Calculated properties

[HSE06 with spin-orbit coupling] Cs2SnGeBr6 (R3): excess of the least direct gap over the band gap by HSE06 with spin-orbit coupling = 0.00 eV, narrowing of HSE06's band gap by spin-orbit coupling = 0.24 eV
[HSE06 with spin-orbit coupling] BeHgSi2As4 (I-4, no. 82): excess of the least direct gap over the band gap by HSE06 with spin-orbit coupling = 0.17 eV, narrowing of HSE06's band gap by spin-orbit coupling = 0.13 eV
[HSE06 with spin-orbit coupling] NaBiS2 (P2/c, no. 13): excess of the least direct gap over the band gap by HSE06 with spin-orbit coupling = 0.01 eV, narrowing of HSE06's band gap by spin-orbit coupling = 0.82 eV
[HSE06 with spin-orbit coupling] Ba5BeB2N6 (I4/mmm, no. 139): excess of the least direct gap over the band gap by HSE06 with spin-orbit coupling = 0.57 eV, narrowing of HSE06's band gap by spin-orbit coupling = 0.01 eV